HgSO4 (F-43m) by r2SCAN+rVV10 (remark: doubtful: the cell is unstable against strain in DFT) -> C11 55.83 GPa, C12 59.71 GPa, C44 -8.69 GPa
Li2O (Pn-3m) by LDA (remark: doubtful: the cell is unstable against strain in DFT) -> C11 51.03 GPa, C12 62.71 GPa, C44 32.76 GPa
NbRuN2 (P4/mmm) by PBE (remark: doubtful: the cell is unstable against strain in DFT) -> C11 428.9 GPa, C12 304.1 GPa, C13 158.8 GPa, C33 667.9 GPa, C44 -29.33 GPa
RuMgSb2 (R3m) by PET-OMat-S (machine-learned potential) (remark: doubtful: it relaxed to a cell whose proportions differ from the given one's by over 8%) -> C11 43.69 GPa, C12 49.41 GPa, C13 39.21 GPa, C33 80.75 GPa, C44 15.10 GPa